First-principles data

ligand-exchange equilibrium [Sn(H₂O)₅]²⁺ + C₂H₈N₂ ⇌ [Sn(C₂H₈N₂)(H₂O)₂]²⁺ + 3 H₂O in water, ligand, in any protonation state: ethylenediamine
functional: r²SCAN-D4/SMD//B3LYP-D4 with no outer waters
remark: the same calculation in ωB97M-V/SMD missed its lab check; the method's mean absolute error on like measurements is 8.8 log units
log10 of the binding constant at 25 °C: 14.9

clean Ru(0001) surface, reaction [C6H15O3Si]* + Ru(dmbd)(CO)3 → [C6H15O3Si]Ru(dmbd)(CO)2* + CO (Ru(dmbd)(CO)3 = tricarbonyl(2,3-dimethylbutadiene)ruthenium) at a full inhibitor layer of trimethoxy(propyl)silane (bound by Si(nPr)(OMe)3 → SiC6H15O3* + ½ H2; 1.9 per nm²), 1.57 nm² cell, gas at 10 Pa
functional: transition-state theory on rev-vdW-DF2//r²SCAN+rVV10
remark: not checked against measurements; with estimated vibrations
log10 of the net rate per site in s⁻¹, ignoring competing reactions (150 °C): -18.8
log10 of the net rate per site in s⁻¹, ignoring competing reactions (250 °C): -15.8
log10 of the net rate per site in s⁻¹, ignoring competing reactions (350 °C): -13.7

m-zirconia, O-Si pair (Oᵢ–Si_Zr), charge -2, on the O site with 3 Zr at 2.05 to 2.16 Å
functional: r²SCAN
remark: such values missed their lab check
initial-state O 1s binding-energy shift from the perfect crystal (one atom 5.1 Å from the defect's centre): 0.12 eV
initial-state O 1s binding-energy shift from the perfect crystal (one atom 5.5 Å from the defect's centre): -0.71 eV

BCl₃ on clean Ta(110), coverage 0.81 per nm², intact
functional: rev-vdW-DF2
remark: the same calculation in r2SCAN+rVV10 missed its lab check; at best metastable, as a reacted form is lower in r2SCAN+rVV10
adsorption energy (negative if bound): -2.18 eV